crystal	space group	system	theory	remark	defect formation energy [eV]
dhcp Al	P63/mmc	neutral Al vacancy (site 1 of 2), 48-atom cell, from the pure elements	LDA	doubtful: it includes the strain energy of another functional's geometry	0.60